compound  symmetry  case  method  remark  result
α-Al2O3  R-3c  Hf on Al's site next to Mg on Al's site, charge +1, spin 1/2, about C1 symmetry, nucleus: O with 4 Al at 1.89 to 2.07 Å, 2.37 Å from the atom with the most spin  PBEsol on HSE06 geometries  -  isotropic ¹⁷O hyperfine coupling a -20.7 MHz; axial ¹⁷O hyperfine coupling b (A∥ = a + 2b) -42.7 MHz; quadrupole coupling eQVzz/h of ¹⁷O -2.68 MHz; net spin on the atom (in its Voronoi cell) 0.267 electrons
m-hafnia  -  Y replacing Hf paired with N replacing O, charge -1, spin 1/2, on the O site with 4 Hf at a mean 2.20 Å, about C1 symmetry, nucleus: O with 3 Hf at 2.04 to 2.15 Å, 2.79 Å from the atom with the most spin  r2SCAN on HSE06 geometries  this charge is never the stable one; in a test radical the isotropic part was over 25% off the all-electron value  isotropic ¹⁷O hyperfine coupling a -10.3 MHz; axial ¹⁷O hyperfine coupling b (A∥ = a + 2b) -6.53 MHz
monoclinic ZrO2  P21/c  Hf on Zr's site next to Nb on Zr's site, charge -1, spin 1, about C1 symmetry, nucleus: O with 2 Zr at 2.14 to 2.23 Å, 1 Hf at 2.19 Å and 1 Nb at 2.23 Å, 2.23 Å from the atom with the most spin  HSE06  -  isotropic ¹⁷O hyperfine coupling a 1.44 MHz; axial ¹⁷O hyperfine coupling b (A∥ = a + 2b) -1.60 MHz; quadrupole coupling eQVzz/h of ¹⁷O -0.85 MHz; field-gradient asymmetry η 0.48; net spin on the atom (in its Voronoi cell) 0.060 electrons; net p spin on the atom (in its PAW sphere) 0.010 electrons